Mo substituting for Nb in Nb3Cr3C (space group Fd-3m) (1 in 12) was studied in GGA-PBEsol, where its electronic density of states near the Fermi level (within about 0.4 eV) equals 0.859 states/eV per atom.
O substituting for N (O_N) (site 5 of 5) in Ga4Al2N5As (space group P3m1) (1/15 substitution) was studied in GGA-PBEsol, where its electronic density of states near the Fermi level (within about 0.4 eV) equals 0.188 states/eV per atom.
Fe substituting for W (Fe_W) (6-fold site) in NbWS3Te (space group Pmm2) (with 12.5% iron) was studied in LDA, where its electronic density of states near the Fermi level (within about 0.4 eV) equals 0.364 states/eV per atom.
In substituting for Sc (site 1 of 2) in Sc6SnSe5 (space group C2/m) (1 in 24) was studied in r²SCAN, where its electronic density of states near the Fermi level (within about 0.4 eV) equals 0.503 states/eV per atom.
Within vdW-DF2, a neutral missing Ta atom (v_Ta) in TaNbNi (space group Fmmm) (supercell of 36 atoms) is found to have an electronic density of states near the Fermi level (within about 0.4 eV) of 1.038 states/eV per atom.
Within WC, Nb4PtRh11 (space group I4/mmm) (remark: doubtful: the average over energy may be far from the value at the Fermi level itself, and can even change the other way) is found to have an electronic density of states near the Fermi level (within about 0.4 eV) of 0.616 states/eV per atom.
Within MVS, In3Ga3As2Sb4 (space group C222) is found to have an electronic density of states near the Fermi level (within about 0.4 eV) of 0.338 states/eV per atom.
Within r2SCAN+D3(BJ), TiHf2TaSe8 (space group C2/m) is found to have an electronic density of states near the Fermi level (within about 0.4 eV) of 0.345 states/eV per atom.
A neutral Au antisite on the Mg site (Au_Mg) (11-fold site) in Mg4Au2Zn (space group R-3m) (supercell of 28 atoms) was studied in GGA-PBEsol, where its electronic density of states near the Fermi level (within about 0.4 eV) equals 0.314 states/eV per atom.
Within r²SCAN, P substituting for N (3-fold site) in Ca3TaNb3N8 (space group R-3m) (12.5% P) is found to have an electronic density of states near the Fermi level (within about 0.4 eV) of 0.266 states/eV per atom.
Within HSE, Mg substituting for Y in YB6 (space group Pm-3m) (1 in 8) is found to have an electronic density of states near the Fermi level (within about 0.4 eV) of 0.104 states/eV per atom.
Within optB88-vdW, Y substituting for Ba (Y_Ba) in Ba2CuO3 (space group Immm) (with 25% yttrium) is found to have an electronic density of states near the Fermi level (within about 0.4 eV) of 0.260 states/eV per atom.
Na on the Co site in PdCoO₂ delafossite (1 in 7) was studied in r²SCAN, where its electronic density of states near the Fermi level (within about 0.4 eV) equals 0.366 states/eV per atom, its spin polarization near the Fermi level equals -22.88 %, its total spin moment per cell equals 1.314 Bohr magnetons and its largest local magnetic moment (spin contribution) equals 0.107 Bohr magnetons.
Within M06-SX, Ge substituting for Al (Ge_Al) (next to 8 Al and 4 V) in TaVAl6 (space group P4/mmm) (with 8.33% germanium) is found to have an electronic density of states near the Fermi level (within about 0.4 eV) of 0.175 states/eV per atom.
Within r2SCAN+D3(BJ)+SOC, a neutral Au vacancy in Sr2IrAuIn4 (space group Amm2) (32-atom cell) is found to have an electronic density of states near the Fermi level (within about 0.4 eV) of 0.469 states/eV per atom.
Within rMGGAC, neutral interstitial Pt (Pt_i) in Pt5PdSe12 (space group C2/m) (supercell of 36 atoms) is found to have an electronic density of states near the Fermi level (within about 0.4 eV) of 0.290 states/eV per atom.